Calculations on orthorhombic Ba4 O15 Pb1 Zr5 [Cmmm, orthorhombic] with PBE (remark: doubtful) yield a reciprocal of the direction-averaged inverse hole effective mass of 1.399 mₑ.

Calculations on tetragonal Ba1 Ca2 O12 Sr1 Ti4 [I4/mmm, tetragonal] with PBE (remark: doubtful) yield a reciprocal of the direction-averaged inverse hole effective mass of 1.211 mₑ.

With r2SCAN, we obtain for tetragonal BST 50/50 (BaSrTi₂O₆) [P4/mmm, tetragonal] ([100] axis strained uniaxially by -2.4%) (remark: doubtful) a reciprocal of the direction-averaged inverse hole effective mass of 1.185 mₑ.

Calculations on hexagonal Ag1 Cs6 Cu1 O2 [P6̄m2, hexagonal] (under biaxial strain of -1.5% in the (0001) plane) with PBEsol (remark: doubtful) yield a reciprocal of the direction-averaged inverse hole effective mass of 1.082 mₑ.

Calculations on monoclinic P2 Pt1 Se6 Sn1 [C2, monoclinic] ([001] axis strained uniaxially by -1%) with r2SCAN+rVV10 yield a reciprocal of the direction-averaged inverse hole effective mass of 2.452 mₑ.

Calculations on orthorhombic Ge1 O8 Sn1 Zr2 [Cmm2, orthorhombic] with PBEsol yield a reciprocal of the direction-averaged inverse hole effective mass of 1.854 mₑ.

Calculations on rhombohedral Br3 Cs2 I3 S1 [R3m, rhombohedral] with PBEsol yield a reciprocal of the direction-averaged inverse hole effective mass of 0.901 mₑ.

Calculations on 1T-SnSSe (under biaxial strain of -1% in the (0001) plane) with LDA (remark: doubtful) yield a reciprocal of the direction-averaged inverse hole effective mass of 0.582 mₑ.

Calculations on tetragonal Br1 Cl2 Cs1 Ge1 [P4/mmm, tetragonal] (constrained to the CsSnBrCl₂ lattice) with PBE yield a reciprocal of the direction-averaged inverse hole effective mass of 0.190 mₑ.

With LDA, we obtain for In2Al3N5 [R-3m] (+1.2% biaxial strain in the (0001) plane) a reciprocal of the direction-averaged inverse hole effective mass of 0.770 mₑ.

With rev-vdW-DF2, we obtain for trigonal Ge2 Sb1 Sc1 Se5 [P3m1, trigonal] (remark: doubtful) a reciprocal of the direction-averaged inverse hole effective mass of 0.809 mₑ.

With LDA, we obtain for corundum-type In2O3 [R-3c] (remark: doubtful) a reciprocal of the direction-averaged inverse hole effective mass of 1.618 mₑ.

With PBEsol, we obtain for monoclinic Na2 Nb1 O6 Ta1 [Pm, monoclinic] (remark: doubtful) a reciprocal of the direction-averaged inverse hole effective mass of 1.681 mₑ.

Calculations on RbNaO8I2 [R-3m] with PBEsol (remark: doubtful) yield a reciprocal of the direction-averaged inverse hole effective mass of 4.044 mₑ.

With PBE, we obtain for rhombohedral Ga4 In1 P5 [R3m, rhombohedral] a reciprocal of the direction-averaged inverse hole effective mass of 0.217 mₑ.

Calculations on Al4AsSb3 [I-42m] (+2.4% biaxial strain in the (001) plane) with PBEsol yield a reciprocal of the direction-averaged inverse hole effective mass of 0.160 mₑ, a ΔE vs. the undeformed cell of 7.946 meV/atom and an average in-plane stress (tensile positive) of 1.894 GPa.

With PBEsol, we obtain for rhombohedral Na1 S3 V1 [R3c, rhombohedral] (remark: doubtful: the gap is so narrow that the bands may be inverted) a reciprocal of the direction-averaged inverse hole effective mass of 0.580 mₑ.

Calculations on rhombohedral Li1 Na1 O6 Ta1 V1 [R3, rhombohedral] with LDA yield a reciprocal of the direction-averaged inverse hole effective mass of 2.616 mₑ.

With PBE+D3, we obtain for Cd3HgS3Se [Pm] (-1.5% uniaxial strain along [001]) a reciprocal of the direction-averaged inverse hole effective mass of 0.218 mₑ, a ΔE vs. the undeformed cell of 0.638 meV/atom and a σ_uniaxial (tensile > 0) of -0.526 GPa.

With PBE, we obtain for tetragonal Al2 Hf1 O6 Sr1 [P4/mmm, tetragonal] (at 6 gigapascals) a reciprocal of the direction-averaged inverse hole effective mass of 0.830 mₑ.

Calculations on hexagonal C2 Ga1 Nb1 [P6₃mc, hexagonal] with PBEsol (remark: doubtful: the gap is so narrow that the bands may be inverted) yield a reciprocal of the direction-averaged inverse hole effective mass of 0.766 mₑ.

With PBEsol, we obtain for LiBGeO4 [I-4] (+2.4% biaxial strain in the (001) plane, other dimensions held) (remark: doubtful) a reciprocal of the direction-averaged inverse hole effective mass of 4.921 mₑ.

Calculations on orthorhombic Ag1 Cu1 S3 Th1 [Cmcm, orthorhombic] (constrained to the KThCuS₃ lattice) with PBEsol (remark: doubtful) yield a reciprocal of the direction-averaged inverse hole effective mass of 1.538 mₑ.

With PBEsol, we obtain for trigonal As2 Ga3 P1 [P3m1, trigonal] a reciprocal of the direction-averaged inverse hole effective mass of 0.079 mₑ.

With PBEsol, we obtain for monoclinic zinc metasilicate (ZnSiO₃) [Cm, monoclinic] ([001] axis strained uniaxially by +2%) (remark: doubtful) a reciprocal of the direction-averaged inverse hole effective mass of 1.449 mₑ.

Calculations on rhombohedral Al2 Mg1 O6 Sn1 [R32, rhombohedral] (at 8 gigapascals) with SCAN yield a reciprocal of the direction-averaged inverse hole effective mass of 0.748 mₑ.

Calculations on orthorhombic silicon dioxide (SiO₂) [Ima2, orthorhombic] with PBEsol (remark: doubtful) yield a reciprocal of the direction-averaged inverse hole effective mass of 4.342 mₑ.

Calculations on trigonal C5 Ge1 Si4 [P3m1, trigonal] (constrained to the SnSi₄C₅ lattice) with GFN1-xTB (tight binding) yield a reciprocal of the direction-averaged inverse hole effective mass of 0.837 mₑ.

With LDA, we obtain for monoclinic Ge2 Se1 Sn2 Te3 [Cm, monoclinic] (remark: doubtful) a reciprocal of the direction-averaged inverse hole effective mass of 0.241 mₑ.

Calculations on BN [P63/mmc] with vdW-DF-C09 (remark: doubtful) yield a reciprocal of the direction-averaged inverse hole effective mass of 1.097 mₑ.

With PBE, we obtain for Ca2HfSnO6 [P4/mmm] (remark: doubtful) a reciprocal of the direction-averaged inverse hole effective mass of 1.408 mₑ.

With PBE, we obtain for spinel MgGa2O4 [Fd-3m] (+1% biaxial strain in the (001) plane) (remark: doubtful) a reciprocal of the direction-averaged inverse hole effective mass of 1.472 mₑ.